DFT results

HSE06 hybrid DFT gives MgCu2SiSTe3 (space group Cm) a theoretical widest gap in the density of states around EF of 1.785 eV and a theoretical E_LUMO − E_HOMO of 1.785 eV.

HSE06 hybrid DFT predicts that Mo substituting for Bi (site 2 of 2) in rhombohedral BaBiO3 (space group R-3) (1 in 6) has a theoretical widest gap in the density of states around EF of 0.807 eV and a theoretical E_LUMO − E_HOMO of 0.000 eV.